{"formula": "PbNbC₂", "sg": "P3̄m1, #164", "xc": "rev-vdW-DF2", "remark": "doubtful: it includes the strain energy of another functional's geometry", "energy of formation [eV per atom]": 0.77}
{"formula": "ZrMoN2", "sg": "P-6m2", "case": "+1% uniaxial strain along [1-100]", "xc": "SCAN", "calculated band gap [eV]": 0.00}
{"formula": "Al₂NiRu", "sg": "P4/mmm, #123", "case": "+1% biaxial strain in the (110) plane", "xc": "LDA (VWN)", "calculated band gap [eV]": 0.00}
{"formula": "W₄BO", "sg": "I4̄m2, #119", "xc": "DFT (PBE)", "energy of formation [eV per atom]": -0.11}
{"formula": "Mn₃NiN (manganese nickel nitride)", "sg": "Pm3̄m, #221", "case": "+1.5% uniaxial strain along [001], other dimensions held", "xc": "SevenNet-l3i5 (machine-learned potential)", "energy relative to the unstrained cell [meV/atom]": 1.431, "uniaxial stress, positive in tension [GPa]": 2.568}
{"formula": "In₂SrSbP", "sg": "P6₃mc, #186", "case": "on the lattice of CaIn2SbP", "xc": "MACE-MPA-0 (machine-learned potential)", "elastic constant C44 [GPa]": 23.99, "Poisson's ratio (Hill average)": 0.325, "longitudinal speed of sound in a polycrystal [km/s]": 3.826, "transverse speed of sound in a polycrystal [km/s]": 1.947, "elastic Debye temperature [K]": 211.0}
{"formula": "Ga₃InSb₃As", "sg": "P3m1, #156", "xc": "DFT-LDA", "volume [Å³ per atom]": 28.2}
{"formula": "WMo₃S₈", "case": "2D sheet, +1.6% biaxial strain in its plane", "xc": "GLLB-SC", "calculated band gap [eV]": 1.84}
{"formula": "Pb2InTaO6", "sg": "P4/mmm", "xc": "DFT-LDA", "volume [Å³ per atom]": 13.4}
{"formula": "MoNbTe₄", "case": "2D sheet, +0.5% biaxial strain in its plane", "xc": "DFT (PBEsol)", "work function [eV]": 4.90}
{"formula": "Cu₂AgBr₃", "sg": "I4̄m2, #119", "xc": "DFT (PBEsol)", "calculated smallest direct gap [eV]": 0.302}
{"formula": "Fe₃CrO₆", "sg": "R3, #146", "xc": "BLYP", "energy of formation [eV per atom]": -1.69}
{"formula": "ScTaO₄ (scandium tantalate)", "sg": "Pnc2, #30", "xc": "r2SCAN+rVV10", "lowest optical phonon at the zone centre (negative if imaginary) [cm⁻¹]": 138.7}
{"formula": "Ti₃Sr₂BaO₉", "sg": "P4/mmm, #123", "case": "-1.6% biaxial strain in the (001) plane", "xc": "r2SCAN meta-GGA", "volume [Å³ per atom]": 12.0}
{"formula": "Co4CrSiO8", "sg": "C2", "xc": "r2SCAN meta-GGA", "largest spin moment on one atom [μB]": 2.680}
{"formula": "In5P4As", "sg": "I-4", "case": "at 4 GPa", "xc": "PBE+D3", "calculated smallest direct gap [eV]": 0.784}